First-principles data

free-standing Hf$_{0.5}$Zr$_{0.5}$O$_{2}$ slab (parent phase: polar orthorhombic Pca21, orientation: (100), cation layers: 8), polar axis c, Hf and Zr in alternate planes, bare by PBEsol on r²SCAN+rVV10 geometries (remark: not checked against measurements) => γ$_{surf}$ (mean of both faces) 1.55 J m⁻², energy with respect to the bulk monoclinic (P21/c) phase 363.6 meV per cation, parent bulk phase energy with the monoclinic (P21/c) bulk set to zero 55.2 meV per cation, difference in vacuum energy level, positively poled face minus negatively poled face -0.27 eV
free-standing HfO$_{2}$ slab (parent phase: polar orthorhombic Pca21, orientation: (100), cation layers: 6), polar axis c, with 1 H2O taken up on each face per 25 Å² cell by r²SCAN on r²SCAN+rVV10 geometries (remark: the same calculation in r2SCAN+rVV10 missed its lab check) => γ$_{surf}$ (mean of both faces, relative to the crystal and free H2O at 0 K) 0.44 J m⁻², mean H$_{2}$O uptake energy per molecule, relative to the adsorbate-free film (negative if downhill) -1.990 eV
t-ZrO$_{2}$ (112) slab in vacuum (P42/nmc, 8 cation layers), indexed on a 3.6 × 3.6 × 5.2 Å cell, with 2 H2O taken up on each face per 37 Å² cell by PBEsol on r²SCAN+rVV10 geometries (remark: the same calculation in r2SCAN+rVV10 missed its lab check; it may have no barrier to the lower form; only metastable) => γ$_{surf}$ (mean of both faces, relative to the crystal and free H2O at 0 K) 0.12 J m⁻², mean H$_{2}$O uptake energy per molecule, relative to the adsorbate-free film (negative if downhill) -1.697 eV